Relaxed structures from a DFT study of a regular Al-O bond near the interface of SiO2 on the polar faces of Al0.25Ga0.75N

They can include metastable forms and reference structures, such as a clean host or a free molecule. Learned potentials proposed many of the starting structures, and made any amorphous part.

A reaction's end (Al20Ga59H8N75O74Si33), relaxed in r2SCAN:
269
Lattice="11.4786 0 0 -0.4415 11.4701 0 0.8757 -0.6175 24.9292" pbc="T T T"
N 2.253 8.833 0.424
N 8.45 7.176 0.486
N 4.574 11.049 0.564
N 9.352 4.15 0.662
N 6.197 4.887 0.725
N 3.25 5.711 0.694
N 0.111 6.44 0.675
N 5.381 7.92 0.662
N 1.824 0.406 0.845
N 7.173 1.895 0.845
N 0.984 3.387 0.824
N 10.706 9.555 0.82
N 7.732 10.31 0.814
N 10.323 1.13 0.911
N 4.082 2.692 0.937
Ga 7.982 5.4 1.237
Ga 1.872 7.023 1.239
Ga 10.246 7.705 1.213
Ga 4.048 9.285 1.192
Ga 6.742 0.076 1.325
Ga 3.692 0.84 1.282
Ga 11.104 4.692 1.311
Ga 7.169 8.506 1.292
Al 1.001 10.057 1.26
Al 0.543 1.651 1.438
Ga 8.958 2.386 1.382
Ga 2.734 3.971 1.403
Al 4.972 6.165 1.356
Al 9.433 10.847 1.406
Ga 5.86 3.162 1.479
N 7.973 5.44 3.222
N 1.916 7.003 3.229
N 10.216 7.712 3.189
N 7.097 8.477 3.236
N 4.048 9.216 3.195
N 1.042 9.975 3.178
N 6.713 0.083 3.274
N 3.666 0.848 3.259
N 0.569 1.641 3.302
N 8.909 2.401 3.325
N 2.749 3.992 3.336
N 11.111 4.683 3.258
N 4.949 6.209 3.257
N 9.381 10.788 3.28
N 5.849 3.2 3.391
Ga 0.107 6.473 3.846
Al 5.362 7.979 3.846
Ga 10.718 9.494 3.831
Ga 1.891 0.322 3.852
Ga 10.26 1.12 3.894
Ga 7.144 1.867 3.949
Ga 4.062 2.647 3.922
Ga 0.975 3.434 3.924
Ga 9.332 4.204 3.9
Al 6.258 4.966 3.906
Al 3.204 5.739 3.888
Ga 8.452 7.213 3.865
Al 2.324 8.75 3.854
Ga 7.595 10.268 3.887
Ga 4.511 11.012 3.889
N 1.867 0.331 5.801
N 10.241 1.11 5.826
N 9.375 4.209 5.847
N 6.254 4.959 5.803
N 3.167 5.742 5.793
N 0.121 6.441 5.82
N 8.447 7.232 5.815
N 5.342 8.015 5.759
N 2.338 8.725 5.782
N 10.695 9.502 5.779
N 7.54 10.302 5.842
N 7.114 1.832 5.886
N 4.046 2.641 5.861
N 0.933 3.445 5.856
N 4.524 10.998 5.854
Ga 0.537 1.623 6.423
Ga 8.904 2.396 6.428
Al 11.114 4.69 6.429
Al 1.862 6.969 6.395
Ga 10.228 7.722 6.412
Al 4.072 9.248 6.43
Ga 0.982 10.012 6.407
Ga 9.346 10.779 6.396
Al 6.682 0.079 6.463
Ga 3.636 0.835 6.454
Ga 5.819 3.177 6.49
Ga 2.722 3.947 6.451
Ga 8.008 5.451 6.496
Ga 4.942 6.235 6.49
Ga 7.105 8.496 6.467
N 8.893 2.385 8.347
N 11.107 4.663 8.315
N 1.861 6.943 8.297
N 4.102 9.224 8.348
N 9.329 10.77 8.329
N 6.657 0.098 8.359
N 3.591 0.876 8.406
N 0.552 1.584 8.362
N 2.752 3.902 8.397
N 7.957 5.425 8.449
N 10.186 7.735 8.354
N 7.06 8.466 8.429
N 0.969 10.062 8.376
N 5.777 3.213 8.452
N 4.987 6.231 8.486
Al 1.858 0.363 8.936
Ga 10.216 1.097 8.922
Ga 11.528 6.458 8.915
Ga 2.311 8.738 8.88
Ga 7.13 1.893 9.008
Al 4.039 2.644 8.989
Ga 0.961 3.392 9
Ga 9.341 4.159 9.007
Ga 3.204 5.677 9.036
Ga 10.64 9.509 8.963
Ga 7.552 10.275 8.967
Ga 4.463 11.034 9.049
Al 6.248 4.939 9.136
Ga 8.43 7.217 9.081
Al 5.351 7.995 9.129
N 1.819 0.353 10.836
N 10.2 1.106 10.835
N 4.004 2.648 10.848
N 11.558 6.489 10.834
N 2.263 8.697 10.836
N 7.194 1.896 10.945
N 0.928 3.307 10.946
N 9.367 4.097 10.926
N 7.569 10.288 10.882
N 3.134 5.724 11.035
N 8.452 7.219 11.024
N 10.641 9.537 10.953
N 4.406 11.005 11.046
N 6.257 4.926 11.102
N 5.286 8.057 11.096
Al 1.793 6.954 11.219
Ga 0.963 10.025 11.216
Al 0.448 1.54 11.431
Ga 6.671 0.117 11.525
Al 8.943 2.359 11.539
Ga 11.137 4.672 11.497
Ga 9.304 10.822 11.469
Ga 3.578 0.915 11.558
Ga 5.772 3.075 11.585
Ga 2.684 3.875 11.662
Ga 8.11 5.398 11.696
Ga 10.233 7.72 11.705
Ga 7.142 8.531 11.654
Al 3.892 9.269 11.698
Ga 4.925 6.222 11.804
O 11.736 1.003 13.104
O 5.363 2.176 13.149
O 9.32 2.155 13.229
H 2.714 3.812 13.189
O 11.435 5.169 13.219
H 10.487 7.882 13.207
O 3.004 9.266 13.238
O 6.945 -0.075 13.283
O 2.864 0.903 13.392
O 8.757 5.303 13.397
O 7.552 8.917 13.406
H 1.867 0.882 13.47
O 5.005 6.224 13.639
O 9.11 11.055 13.67
Si 10.313 1.099 13.915
H 3.199 1.572 14.039
Si 7.526 10.405 14.004
Si 10.159 5.261 14.195
Si 5.454 2.384 14.735
Si 3.201 9.239 14.855
O 6.516 3.589 14.965
Si 4.348 6.348 15.108
O 4.386 10.303 15.065
O 3.881 2.676 15.174
O 10.309 4.007 15.212
O 3.173 5.213 15.248
O 10.221 6.559 15.205
O 3.601 7.757 15.295
O 10.737 1.459 15.432
O 7.023 10.472 15.547
O 5.9 1.147 15.664
O 1.321 3.195 15.656
Si 2.842 3.749 15.839
O 1.904 9.575 15.797
Si 5.528 11.025 15.933
Si 11.217 2.938 15.978
O 7.985 5.535 16.068
Si 7.343 4.042 16.273
O 5.37 6.316 16.397
Si 9.134 6.672 16.382
O 8.74 8.252 16.583
O 10.959 9.721 16.71
O 8.377 2.918 16.801
Si 1.027 9.436 17.164
O 3.146 3.805 17.403
Si 9.527 9.406 17.425
O 6.24 4.139 17.466
O 5.153 10.666 17.453
O 10.852 3.011 17.565
O 8.614 10.72 17.735
Si 5.821 5.662 17.827
O 9.7 6.235 17.839
O 1.118 7.987 17.94
Si 9.319 2.917 18.135
O 1.526 10.582 18.224
O 7.13 6.256 18.629
Si 3.253 4.648 18.764
O 4.55 5.626 18.813
O 1.962 5.606 18.913
O 9.949 8.903 18.913
Si 5.516 -0.365 19.002
O 9.146 1.563 18.979
Si 8.66 5.769 18.999
Si 8.583 0.057 19.088
O 8.858 4.155 19.091
O 4.56 0.944 19.152
Si 1.494 7.111 19.276
O 7.011 0.101 19.358
Si 1.762 -0.334 19.745
O 3.429 3.477 19.844
O 4.573 9.789 19.836
O 2.143 1.224 19.94
O 2.728 7.873 19.987
Si 3.623 1.896 20.093
Si 10.065 9.83 20.245
O 11.272 10.891 20.174
O 11.742 6.872 20.334
O 9.091 6.468 20.381
O 8.749 10.744 20.376
Si 3.363 9.165 20.725
O 2.237 10.325 20.799
Si 10.363 7.123 21.137
O 10.242 8.718 21.383
O 4.331 1.924 21.537
O 5.757 -0.252 22.085
O 3.662 8.698 22.262
Si 5.228 1.16 22.612
O 10.209 6.474 22.655
O 6.158 8.624 23.132
O 5.324 4.172 23.215
O 1.555 7.301 23.198
O 8.758 4.108 23.347
O 11.478 4.224 23.271
O 2.725 4.704 23.312
O 6.429 1.928 23.39
O 10.143 1.901 23.363
O 7.404 6.252 23.375
O 8.166 -0.567 23.545
O 1.511 0.879 23.471
O 4.671 6.596 23.507
O 8.734 8.328 23.518
Si 2.674 8.386 23.53
Ga 5.983 10.355 23.512
Ga 1.153 5.566 23.648
O 1.953 9.858 23.645
O 10.303 10.354 23.61
O 4.095 0.641 23.735
Ga 6.998 3.718 23.711
Si 8.961 6.746 23.672
Si 10.177 3.448 23.773
Si 4.176 5.069 23.819
Si 6.14 7.222 23.811
Ga 11.245 0.596 23.86
Si 2.673 -0.061 24.014
Si 8.828 9.852 23.972
H 8.006 1.252 24.749
H 1.887 2.758 24.728
H 11.528 9.03 24.728
H 5.054 2.126 24.855

A reaction's end (Al20Ga59H8N75O74Si33), relaxed in r2SCAN:
269
Lattice="11.4786 0 0 -0.4415 11.4701 0 0.8757 -0.6175 24.9292" pbc="T T T"
N 2.308 8.823 0.442
N 8.49 7.162 0.514
N 4.632 11.057 0.563
N 9.417 4.15 0.659
N 6.25 4.892 0.724
N 3.304 5.709 0.703
N 0.167 6.435 0.687
N 5.423 7.934 0.672
N 7.241 1.904 0.836
N 1.047 3.391 0.82
N 10.764 9.552 0.824
N 7.798 10.329 0.843
N 1.892 0.416 0.85
N 10.393 1.124 0.897
N 4.145 2.694 0.923
Ga 8.042 5.387 1.249
Ga 10.306 7.703 1.224
Ga 4.103 9.298 1.203
Ga 6.802 0.089 1.323
Ga 3.758 0.848 1.283
Ga 11.167 4.692 1.322
Ga 1.929 7.02 1.254
Ga 7.224 8.517 1.298
Al 1.062 10.063 1.254
Al 0.608 1.658 1.433
Ga 9.034 2.385 1.373
Ga 2.798 3.97 1.407
Al 5.03 6.17 1.357
Al 9.508 10.852 1.416
Ga 5.922 3.168 1.466
N 8.066 5.448 3.227
N 2.001 7.017 3.235
N 10.309 7.723 3.199
N 7.19 8.485 3.237
N 4.135 9.232 3.199
N 1.131 9.987 3.169
N 6.806 0.099 3.272
N 3.753 0.863 3.256
N 0.656 1.657 3.293
N 9.013 2.414 3.314
N 2.834 4.007 3.337
N 11.204 4.697 3.266
N 5.033 6.223 3.255
N 9.488 10.801 3.284
N 5.936 3.216 3.374
Ga 1.974 0.332 3.841
Al 5.456 7.992 3.838
Ga 10.82 9.504 3.842
Ga 10.359 1.133 3.903
Ga 7.246 1.894 3.918
Ga 4.151 2.667 3.91
Ga 1.063 3.444 3.93
Ga 9.43 4.216 3.905
Al 6.349 4.982 3.895
Al 3.29 5.757 3.892
Ga 0.201 6.486 3.863
Ga 8.551 7.223 3.869
Al 2.41 8.766 3.854
Ga 7.703 10.278 3.867
Ga 4.604 11.03 3.882
N 5.465 8.034 5.742
N 1.97 0.346 5.782
N 10.368 1.13 5.835
N 7.247 1.876 5.844
N 4.156 2.676 5.844
N 6.371 4.986 5.787
N 3.273 5.775 5.797
N 0.245 6.464 5.839
N 8.579 7.251 5.82
N 2.447 8.751 5.775
N 10.831 9.518 5.789
N 7.689 10.314 5.812
N 4.649 11.025 5.848
N 1.042 3.46 5.861
N 9.5 4.236 5.85
Al 6.849 0.114 6.38
Ga 3.728 0.869 6.411
Ga 0.667 1.638 6.448
Ga 9.034 2.421 6.421
Ga 2.826 3.977 6.444
Al 11.239 4.716 6.447
Al 1.98 7.01 6.422
Ga 10.359 7.749 6.439
Ga 7.233 8.519 6.442
Al 4.184 9.258 6.398
Ga 1.112 10.039 6.436
Ga 9.491 10.793 6.405
Ga 5.941 3.2 6.453
Ga 8.126 5.472 6.491
Ga 5.058 6.256 6.473
N 6.905 0.152 8.242
N 3.706 0.915 8.346
N 9.05 2.423 8.338
N 11.258 4.7 8.336
N 2.002 7.012 8.338
N 4.238 9.232 8.301
N 9.522 10.787 8.341
N 0.716 1.599 8.391
N 5.916 3.239 8.409
N 2.867 3.944 8.383
N 8.09 5.454 8.444
N 10.349 7.774 8.387
N 7.214 8.498 8.403
N 1.136 10.1 8.409
N 5.122 6.257 8.462
Ga 4.678 11.101 8.77
Ga 10.374 1.131 8.924
Al 4.167 2.679 8.917
Ga 7.735 10.302 8.923
Al 2.015 0.379 9.028
Ga 7.279 1.937 8.963
Ga 1.092 3.407 9.039
Ga 9.487 4.197 9.001
Ga 3.336 5.711 9.024
Ga 0.202 6.491 8.961
Ga 2.463 8.806 8.956
Ga 10.842 9.543 9.036
Al 6.372 4.962 9.109
Ga 8.583 7.248 9.065
Al 5.507 8.021 9.073
N 4.765 11.122 10.626
N 10.359 1.155 10.827
N 4.132 2.684 10.757
N 7.794 10.3 10.85
N 7.339 1.962 10.92
N 9.512 4.145 10.914
N 0.268 6.537 10.893
N 2.028 0.372 10.977
N 1.049 3.32 10.996
N 3.275 5.747 11.004
N 8.613 7.238 11.003
N 5.458 8.105 11.046
N 2.499 8.79 10.988
N 10.863 9.569 11.033
N 6.356 4.947 11.076
Al 1.993 7.019 11.241
Ga 6.911 0.147 11.372
Ga 3.909 0.884 11.427
Al 4.216 9.517 11.408
Ga 9.509 10.861 11.437
Al 9.088 2.409 11.512
Ga 11.275 4.709 11.535
Al 0.6 1.535 11.56
Ga 5.863 3.082 11.553
Ga 2.831 3.878 11.631
Ga 8.205 5.417 11.636
Ga 7.313 8.545 11.612
Ga 1.148 10.059 11.62
Ga 10.384 7.745 11.736
Ga 5.032 6.258 11.777
O 3.725 10.791 12.754
O 5.162 2.025 13.014
O 6.764 -0.266 13.143
O 11.635 0.866 13.137
O 9.294 2.138 13.21
H 2.89 3.821 13.152
H 4.547 11.021 13.245
O 11.352 5.164 13.286
H 10.535 7.879 13.253
O 8.653 5.251 13.375
O 7.55 8.851 13.401
H 2.571 10.425 13.396
O 4.947 6.142 13.616
O 1.794 9.791 13.686
O 8.934 11.06 13.781
Si 10.226 1.05 13.94
Si 7.399 10.335 13.987
Si 10.035 5.242 14.2
Si 5.174 2.242 14.627
O 3.059 7.606 14.621
O 6.34 3.37 14.836
Si 4.063 6.341 14.948
Si 2.676 9.123 14.962
O 3.689 2.648 15.145
O 4.081 9.921 15.084
O 10.109 4.002 15.235
O 2.983 5.152 15.2
O 10.014 6.552 15.2
O 5.503 0.89 15.448
O 10.574 1.446 15.469
O 6.717 10.333 15.469
O 1.108 3.195 15.668
Si 2.648 3.693 15.811
O 7.689 5.552 15.925
Si 5.204 10.807 15.863
Si 11.016 2.931 16.002
Si 7.064 4.042 16.12
O 4.948 6.563 16.339
Si 8.87 6.644 16.321
O 1.815 9.294 16.274
O 8.501 8.226 16.58
O 8.077 2.967 16.777
O 10.752 9.643 16.752
O 5.853 4.248 17.182
O 2.902 3.772 17.387
Si 0.72 9.322 17.439
Si 9.288 9.375 17.425
O 4.856 10.557 17.403
O 10.575 3.021 17.576
Si 5.5 5.748 17.678
O 8.368 10.692 17.681
O 9.394 6.161 17.78
Si 9.027 2.928 18.101
O 0.761 7.868 18.16
O 6.837 6.25 18.514
O 1.171 10.512 18.451
O 4.293 5.614 18.738
Si 3.041 4.577 18.76
Si 5.251 -0.442 18.944
O 8.847 1.551 18.908
O 9.73 8.94 18.931
Si 8.322 0.036 19.026
O 1.735 5.492 19.028
Si 8.35 5.745 18.95
O 4.285 0.855 19.093
O 8.523 4.131 19.083
O 6.745 0.043 19.261
Si 1.269 6.986 19.424
O 3.271 3.394 19.822
O 4.329 9.731 19.81
Si 1.52 -0.389 19.973
Si 3.47 1.826 20.125
O 2.523 7.771 20.076
O 1.98 1.15 20.156
O 8.82 6.442 20.327
Si 9.799 9.829 20.296
O 8.49 10.759 20.334
O 11.03 10.866 20.435
O 11.516 6.767 20.457
Si 3.184 9.081 20.76
O 2.038 10.212 20.935
Si 10.088 7.063 21.125
O 9.912 8.654 21.376
O 4.346 1.882 21.477
O 5.79 -0.273 22.062
O 3.64 8.644 22.26
Si 5.256 1.146 22.569
O 10.051 6.408 22.625
O 6.148 8.619 23.123
O 5.347 4.165 23.216
O 11.491 4.254 23.25
O 1.549 7.302 23.244
O 6.456 1.923 23.34
O 2.755 4.689 23.326
O 10.211 1.894 23.36
O 8.783 4.07 23.361
O 7.38 6.223 23.41
O 1.56 0.852 23.457
O 4.675 6.595 23.525
Ga 6.021 10.356 23.501
O 8.208 -0.582 23.553
O 8.699 8.305 23.619
Si 2.7 8.358 23.567
O 10.338 10.321 23.596
O 4.139 0.638 23.712
Ga 7.022 3.707 23.705
Ga 1.188 5.557 23.66
Si 8.924 6.719 23.729
O 2.005 9.841 23.701
Ga 11.295 0.567 23.845
Si 10.218 3.442 23.77
Si 4.206 5.06 23.832
Si 6.141 7.229 23.826
Si 2.728 -0.068 24.02
Si 8.868 9.842 24.002
H 8.082 1.257 24.739
H 1.953 2.771 24.724
H 11.584 9.02 24.732
H 5.107 2.122 24.838

A reaction's end (Al20Ga59H8N75O74Si33), relaxed in r2SCAN:
269
Lattice="11.4786 0 0 -0.4415 11.4701 0 0.8757 -0.6175 24.9292" pbc="T T T"
N 2.325 8.82 0.429
N 8.508 7.152 0.504
N 4.644 11.052 0.553
N 9.429 4.14 0.654
N 6.266 4.881 0.72
N 3.319 5.703 0.692
N 0.181 6.433 0.675
N 5.441 7.925 0.66
N 1.907 0.419 0.841
N 7.25 1.895 0.836
N 1.058 3.386 0.811
N 10.773 9.55 0.82
N 7.804 10.324 0.842
N 10.399 1.121 0.896
N 4.159 2.685 0.914
Ga 8.056 5.38 1.243
Ga 1.943 7.017 1.24
Ga 10.318 7.699 1.211
Ga 4.118 9.291 1.191
Al 1.074 10.062 1.24
Ga 6.81 0.082 1.324
Ga 3.771 0.841 1.28
Ga 11.178 4.687 1.31
Al 5.045 6.163 1.346
Ga 7.239 8.508 1.291
Al 0.615 1.654 1.426
Ga 9.04 2.379 1.378
Ga 2.811 3.96 1.393
Al 9.512 10.848 1.414
Ga 5.933 3.158 1.469
N 3.759 0.853 3.25
N 8.072 5.437 3.221
N 5.042 6.212 3.245
N 2.005 7.009 3.222
N 10.309 7.715 3.183
N 7.194 8.479 3.236
N 4.141 9.224 3.189
N 1.131 9.985 3.162
N 6.803 0.089 3.272
N 0.654 1.65 3.288
N 9.006 2.403 3.322
N 2.839 3.99 3.326
N 11.202 4.686 3.253
N 9.478 10.796 3.283
N 5.94 3.199 3.379
Ga 1.979 0.333 3.833
Ga 0.198 6.476 3.843
Al 5.458 7.983 3.83
Al 2.413 8.761 3.84
Ga 10.812 9.496 3.826
Ga 10.357 1.125 3.902
Ga 7.243 1.872 3.94
Ga 4.153 2.651 3.916
Ga 1.062 3.438 3.921
Ga 9.432 4.205 3.907
Al 6.356 4.967 3.888
Al 3.295 5.742 3.869
Ga 8.554 7.213 3.862
Ga 7.693 10.275 3.879
Ga 4.604 11.02 3.884
N 5.46 8.022 5.737
N 1.974 0.359 5.776
N 10.357 1.121 5.836
N 6.376 4.964 5.778
N 3.273 5.753 5.766
N 0.231 6.452 5.811
N 8.577 7.237 5.814
N 2.441 8.748 5.763
N 10.802 9.509 5.77
N 7.66 10.316 5.833
N 4.636 11.012 5.848
N 7.233 1.84 5.876
N 4.154 2.65 5.856
N 1.031 3.456 5.852
N 9.493 4.219 5.855
Al 6.802 0.089 6.447
Ga 3.735 0.841 6.442
Ga 0.654 1.637 6.44
Ga 9.021 2.406 6.433
Ga 2.819 3.961 6.427
Al 11.231 4.713 6.449
Ga 5.055 6.233 6.444
Al 1.971 6.987 6.373
Ga 10.358 7.734 6.434
Ga 7.234 8.505 6.435
Al 4.185 9.253 6.399
Ga 1.082 10.049 6.385
Ga 9.467 10.787 6.405
Ga 5.938 3.186 6.459
Ga 8.124 5.46 6.492
N 6.797 0.109 8.346
N 11.245 4.704 8.342
N 1.993 6.982 8.261
N 4.238 9.219 8.31
N 1.074 10.136 8.331
N 9.472 10.786 8.341
N 3.71 0.88 8.405
N 0.685 1.607 8.386
N 9.019 2.404 8.354
N 5.909 3.222 8.416
N 2.855 3.92 8.361
N 8.085 5.439 8.45
N 5.123 6.218 8.419
N 10.354 7.759 8.384
N 7.223 8.479 8.388
Ga 2.392 8.802 8.809
Ga 10.349 1.12 8.934
Al 4.159 2.676 8.909
Ga 7.698 10.283 8.949
Al 1.98 0.387 8.996
Ga 7.251 1.909 8.996
Ga 1.078 3.412 9.031
Ga 9.48 4.181 9.013
Ga 3.323 5.703 8.982
Ga 0.233 6.495 8.986
Al 5.521 7.967 9.021
Ga 10.807 9.544 9.005
Ga 4.6 11.026 8.979
Al 6.369 4.941 9.103
Ga 8.591 7.233 9.067
N 4.133 2.694 10.75
N 2.344 8.864 10.696
N 10.331 1.143 10.84
N 7.294 1.902 10.946
N 9.511 4.123 10.93
N 3.3 5.717 10.928
N 0.343 6.551 10.92
N 7.726 10.292 10.873
N 1.994 0.431 10.965
N 1.042 3.331 10.99
N 8.634 7.228 11.009
N 5.514 7.982 10.954
N 10.817 9.589 11.002
N 4.564 10.951 11
N 6.378 4.902 11.1
Al 2.106 7.086 11.329
Ga 3.827 0.955 11.424
Al 4.083 9.123 11.386
Ga 6.821 0.096 11.487
Al 9.056 2.382 11.538
Ga 11.287 4.735 11.532
Ga 1.116 10.111 11.467
Ga 9.455 10.853 11.455
Al 0.562 1.568 11.564
Ga 5.86 3.052 11.569
Ga 2.817 3.912 11.605
Ga 8.23 5.409 11.649
Ga 7.312 8.522 11.61
Ga 5.048 6.183 11.734
Ga 10.425 7.747 11.723
O 3.282 7.894 12.591
O 5.104 2.035 13.038
O 11.67 0.902 13.147
H 2.912 3.903 13.131
O 9.301 2.111 13.232
H 3.859 7.347 13.215
H 10.53 7.906 13.242
H 2.239 8.78 13.168
O 6.915 -0.057 13.26
O 11.361 5.167 13.29
O 8.662 5.265 13.395
O 7.473 8.902 13.396
O 1.828 9.574 13.62
O 4.816 6.339 13.703
O 9.021 11.019 13.815
Si 10.262 1.042 13.957
Si 7.431 10.383 14.02
Si 10.051 5.249 14.21
Si 5.189 2.33 14.643
O 6.328 3.501 14.81
O 4.069 10.291 14.814
Si 2.753 9.375 15.033
O 3.704 2.751 15.145
O 10.13 4.005 15.24
Si 4.092 6.449 15.18
O 10.046 6.556 15.212
O 3.218 7.837 15.199
O 2.982 5.269 15.32
O 10.628 1.456 15.477
O 6.71 10.362 15.493
O 5.633 1.082 15.559
O 1.136 3.261 15.699
Si 5.217 10.958 15.785
Si 2.669 3.766 15.858
Si 11.048 2.946 16.008
O 7.727 5.568 15.968
Si 7.097 4.059 16.13
Si 8.917 6.65 16.348
O 1.843 9.789 16.261
O 5.078 6.526 16.482
O 8.547 8.229 16.602
O 8.122 2.967 16.74
O 10.773 9.694 16.706
O 5.933 4.204 17.26
O 4.725 10.606 17.285
O 2.959 3.779 17.429
Si 9.333 9.402 17.411
Si 0.754 9.492 17.409
O 10.607 3.014 17.581
O 8.384 10.697 17.642
Si 5.579 5.685 17.806
O 9.452 6.168 17.805
O 0.914 7.994 18.042
Si 9.052 2.913 18.08
O 1.07 10.627 18.519
O 6.904 6.218 18.612
Si 5.184 -0.385 18.836
Si 3.046 4.6 18.8
O 4.358 5.56 18.846
O 8.842 1.538 18.881
O 9.816 9.01 18.919
Si 8.29 0.032 18.966
O 4.237 0.925 19.043
O 1.762 5.576 18.955
Si 8.429 5.722 18.982
O 6.702 0.056 19.117
O 8.58 4.109 19.081
Si 1.319 7.085 19.337
O 4.278 9.821 19.758
O 3.18 3.424 19.884
O 2.581 7.806 20.037
Si 1.467 -0.344 20.058
Si 3.457 1.857 20.141
O 1.98 1.171 20.266
Si 9.776 9.875 20.302
O 8.425 10.748 20.286
O 8.9 6.413 20.354
O 11.552 6.912 20.37
O 10.977 10.936 20.54
Si 3.187 9.128 20.741
O 1.989 10.196 20.958
Si 10.143 7.112 21.116
O 4.408 1.901 21.443
O 9.867 8.686 21.371
O 5.819 -0.269 22.05
O 3.662 8.676 22.235
Si 5.284 1.15 22.554
O 10.127 6.452 22.621
O 6.168 8.618 23.114
O 5.372 4.168 23.207
O 11.512 4.249 23.248
O 1.588 7.297 23.218
O 6.479 1.924 23.337
O 2.776 4.685 23.315
O 10.219 1.893 23.352
O 8.809 4.089 23.354
O 7.41 6.223 23.388
O 1.565 0.848 23.456
O 4.697 6.597 23.511
Si 2.728 8.362 23.545
Ga 6.04 10.355 23.491
O 7.787 10.883 23.543
Ga 1.21 5.556 23.65
O 8.714 8.296 23.627
O 10.355 10.313 23.607
O 4.146 0.647 23.68
Ga 7.045 3.708 23.699
Si 8.96 6.712 23.711
O 2.023 9.839 23.702
Ga 11.299 0.564 23.842
Si 10.236 3.44 23.766
Si 4.226 5.061 23.82
Si 6.168 7.225 23.812
Si 2.742 -0.066 24.01
Si 8.881 9.835 24.003
H 8.09 1.251 24.739
H 1.962 2.763 24.715
H 11.589 9.025 24.729
H 5.13 2.112 24.829
